r2SCAN+rVV10 run on ScMnRuSi2 (100) (I-4m2), 5.8 Å film (remark: doubtful: it includes the strain energy of another functional's geometry) finished: E_surf = 2.37 J m-2
mTASK run on Ta2FeB2 (P4/mbm), neutral Ta_{Fe} defect, 30-atom cell finished: electronic density of states near the Fermi level (within about 0.4 eV) = 0.263 states/eV per atom, spin polarisation in the vicinity of the Fermi level = 0.28 %, net magnetic moment of the simulation cell (spin only) = 11.82 μ_B, maximum site-projected spin moment = 2.602 μ_B
PBEsol run on L21 ZrCu2In (110), 9.0 Å film finished: WF = 4.53 eV
LDA run on CaIn6Sn (P4/mmm), neutral V_{Ca} defect, 32-atom cell (remark: doubtful) finished: electronic density of states near the Fermi level (within about 0.4 eV) = 0.443 states/eV per atom
r²SCAN run on Ba4AgAuO6 (Cmcm), P_{O} defect (site 3 of 3), 1 in 12 finished: unit-cell edge length a = 13.44 Å, lattice parameter b = 5.949 Å, cell parameter along the c axis = 11.58 Å, mean nearest-neighbor distance d_NN of the dopant site = 2.282 Å, volume change per atom = 5.215 %
r²SCAN run on Ti3AlN2 (P63/mmc) finished: unit-cell edge length a = 2.981 Å, cell parameter along the c axis = 18.48 Å
r²SCAN run on Sr2Au3Al4Sb (P-4m2) finished: unit-cell edge length a = 4.540 Å, cell parameter along the c axis = 10.74 Å
HSE06 run on Nb4O5 (P42/nmc), Fe_{Nb} defect, 1 in 16 (remark: doubtful: the cells may be in different spin or electronic states, so their differences needn't come from the stated change) finished: electronic density of states near the Fermi level (within about 0.4 eV) = 0.055 states/eV per atom
PBEsol run on ScHf2N3 (10-10) (P-3m1), 5.5 Å film finished: WF = 4.19 eV
WC run on ordered Hg0.5Mg0.5Te (11-20) (R3m), 9.2 Å film finished: ionisation energy = 5.43 eV
PBEsol+D3(BJ) run on K2SrSnBr6 (R3) (remark: doubtful: it includes the strain energy of another functional's geometry) finished: formation enthalpy = -1.90 eV per atom
HSE03 run on Mg2Rh5AlB2 (P4/mbm) finished: electronic density of states near the Fermi level (within about 0.4 eV) = 0.218 states/eV per atom
r²SCAN run on CdCoO2 (P4/mmm) finished: Poisson's ratio (Voigt–Reuss–Hill average) = 0.333, polycrystalline longitudinal elastic wave velocity v_l = 5.801 km s⁻¹, polycrystalline shear wave velocity = 2.903 km s⁻¹, Debye temperature Θ_D from the average sound velocity = 428.2 K
r²SCAN run on MnPt5 (Cmmm) finished: net magnetization = 0.85 μ_B/atom
r2SCAN+D3(BJ)-ATM run on TaCl3Br (Immm), neutral Cl vacancy (1-fold site), 30-atom cell finished: net magnetic moment of the simulation cell (spin only) = 1 μ_B, maximum site-projected spin moment = 0.320 μ_B
optB88-vdW run on IrSnTe4 (010) (C2/m), 8.2 Å film (remark: doubtful: it includes the strain energy of another functional's geometry) finished: E_surf = 0.74 J m-2
r²SCAN run on Ta2VMoC2 (P3m1), neutral V-on-Mo antisite, 24-atom cell finished: avg. 1NN radial relaxation around the defect (+ outward, − inward) = -0.037 Å, max. displacement of host atoms = 0.037 Å
HSE06 run on CaPtGa2 (Cmcm) finished: calculated band gap E_g = 0.00 eV
TASK run on ScNbO4 (C2/m), (110) surface, 11.1 Å film finished: EA = 2.64 eV
PBEsol run on GeSi8C (R3m) finished: cell volume per atom = 18.3 A^3/atom
r2SCAN+SOC run on B2 PdCu, Al_{Cu} defect, 1 in 16 finished: ΔE_sub = -2.75 eV
HSE06 run on BaTa2O6 (C2/m), (110) surface, 14.3 Å film finished: calculated minimum vertical band gap = 5.783 eV; vs measured: bulk BaTa2O6 (tetragonal, P4/mbm): band gap = 3.8 eV
PET-OMAD-S (machine-learned potential) run on Ta4Nb4Mo (I4/mmm) finished: elastic stiffness constant C44 = 27.14 GPa, Poisson's ratio (Voigt–Reuss–Hill average) = 0.408, polycrystalline longitudinal elastic wave velocity v_l = 4.087 km s⁻¹, polycrystalline shear wave velocity = 1.615 km s⁻¹, Debye temperature Θ_D from the average sound velocity = 210.6 K
PBEsol run on In8N3As5 (I-4m2), S substituting for As (site 2 of 2), 1 in 10 finished: ΔE_sub = -1.45 eV